Crystal  Symmetry  Case  Theory  Result  measured
GeTe3  Pmm2  -  rev-vdW-DF2  E$_{form}$ 0.01 eV atom⁻¹  -
La$_4$Ba$_3$O$_9$  R3  -  derived from the RPA on the volume (on r2SCAN's orbitals)  density calculated in the random-phase approximation 5.86 g/cm³  -
BaSi2-type BaGe$_2$  -  -  r2SCANh  computed minimum vertical gap between the valence and conduction bands 1.30 eV; computed SOC-corrected band gap 1.19 eV; crystal density 5.11 g/cm³; ΔE vs. competing phases -70 meV per atom  band gap = 1.0 eV (orthorhombic), density = 5.14 g/cm³ (orthorhombic BaSi2 type)
B8O  Cm  -  r²SCAN  bulk modulus K 216 GPa  -
Si$_3$Te$_2$S  P-3m1  -  r2SCAN+rVV10  total magnetic moment per atom 0.00 μB per atom  -
BiZr$_5$(131)  Cmmm  -  r²SCAN  surface formation energy 1.32 J/m2  -
GaCo$_2$Y$_6$  Immm  -  r²SCAN  mean atomic volume 24.9 Å3/atom  -
η-carbide Co$_2$Mo$_4$C  -  -  GGA-PBEsol  shear elastic modulus 127 GPa; Young's modulus (Y) 333 GPa  -
BeMgSi$_2$N$_4$  I-4  -  r²SCAN  computed E$_{gap}$ 3.86 eV  -
Ga$_4$Ti$_2$Zr  I4/mmm  -  r²SCAN  mean atomic volume 16.5 Å3/atom  -
Sn$_6$Zn$_3$Ca$_2$(010)  Cmcm  -  r²SCAN  surface formation energy 0.52 J/m2  -
CuNa$_2$O$_2$  Cmc2$_1$  -  r²SCAN  crystal density 3.90 g/cm³; ΔE vs. competing phases 8 meV per atom; cohesive energy (E$_{coh}$) 3.58 eV atom⁻¹  -
CoTcTi$_2$  Fm-3m  pair: Co Tc  a learned potential  lowest two-atom swap energy from a machine-learned potential (MLIP-relaxed cells, no DFT relaxation) 0.29 eV; machine-learned potential energy difference, lowest competing ordering minus the given structure, in cells relaxed by that potential and not by DFT (smallest cells, or any size if clearly below that structure) 6 meV per atom  -
ZrTi2Ge  P42/n  -  r²SCAN  crystal density 5.82 g/cm³; ΔE vs. competing phases 117 meV per atom; cohesive energy (E$_{coh}$) 5.24 eV atom⁻¹; DOS at the Fermi level 0.57 per eV per atom  -
ZnMo2O4  Fd-3m  -  r2SCAN+U  total magnetic moment per atom 0.00 μB per atom  -
NaCl-type YP  -  -  r2SCAN+rVV10  crystal density 4.38 g/cm³; ΔE vs. competing phases -271 meV per atom; cohesive energy (E$_{coh}$) 5.83 eV atom⁻¹; DOS at the Fermi level 0.08 per eV per atom  density = 4.32 g/cm³ (X-ray), cohesive energy = 1051 kJ/mol (heats of formation)